Simulation summary

methyl-terminated amorphous SiO₂ with residual OH (2.8 Si-CH₃ and 1.4 OH per nm²), a model of SiOCH, reaction O-H* + SiMe2(C2H4CF3)(NMe2) → O-SiMe2(C2H4CF3)* + HNMe2 (SiMe2(C2H4CF3)(NMe2) = (dimethylamino)dimethyl(3,3,3-trifluoropropyl)silane), lateral cell area: 1.45 nm² by ωB97M-V//r2SCAN+rVV10 (remark: r2SCAN+rVV10 missed its lab check on barriers; one patch of a glass that a learned potential made; the slab may have a lower form) => activation barrier (from the adsorbed state) 0.45 eV, transition-state energy (relative to the separated reactants) -0.46 eV
otherwise H-terminated Si(001)-(2×1) with nonrebonded SB steps, reaction GeH4(g) → GeH3* + H* (dissociative adsorption) at two neighbouring atoms of a step's edge (bare Si and bare Si), 4.73 nm² slab cell by r2SCAN+rVV10 (remark: this method missed its lab check on barriers; a spin crossing wasn't calculated) => activation barrier (from the adsorbed state) 0.13 eV, transition-state energy (relative to the separated reactants) -0.09 eV, reverse barrier 2.34 eV, overall barrier (largest rise from any state to a later one) 0.13 eV
a-Si₃N₄ slab terminated by NH₂ (4.3 nm⁻²) and NH (4.3 nm⁻²), reaction Ru(PhEt)(Et-chd) → Ru(PhEt)* + Et-chd (Ru(PhEt)(Et-chd) = (1-ethyl-1,4-cyclohexadiene)(ethylbenzene)ruthenium) at a full inhibitor layer of acetic acid (bound by AcOH + NH2* → C2H3O2* + NH3; 4.3 per nm²), less one molecule per cell,, lateral cell area: 1.16 nm² by r2SCAN+rVV10 (remark: not checked against measurements; crowded by its periodic images; from a constrained structure, not a true saddle; its edge-sharing tetrahedra may be unusually reactive; one patch of a glass that a learned potential made; the slab has a lower form) => activation barrier (from the adsorbed state) 1.95 eV
Si0.5Ge0.5(100), with OH on each dimer's Si and H on its Ge, on alternate sides of the row, etch step (*Ge)2(*GeH)Si(OH) + HCl(g) → (*Ge)2(*GeH)SiCl + H2O(g) (HCl replacing OH), at the Si that starts bonded to O at 1.66, Ge at 2.39, Ge at 2.39 and Ge at 2.46 Å, whose 1.66 Å bond breaks, 1.22 nm² cell by r2SCAN+rVV10 (remark: this method missed its lab check on barriers; one random arrangement of the alloy) => activation barrier (from the adsorbed state) 0.78 eV, transition-state energy (relative to the separated reactants) 0.32 eV, reverse barrier (from the adsorbed products) 0.97 eV